Calculations on gaseous CF3COMe⁺ (doublet, cation of: 1,1,1-trifluoroacetone) with ωB97X-D3(BJ) yield a lowest Hirshfeld spin population on one C atom that bears no H of 0.09, a highest Hirshfeld spin population on one C atom that bears no H of 0.23, a Hirshfeld atomic spin population of oxygen of 0.37, a minimum Hirshfeld spin population on any F atom of 0.06 and a highest Hirshfeld spin population among the fluorine atoms of 0.08.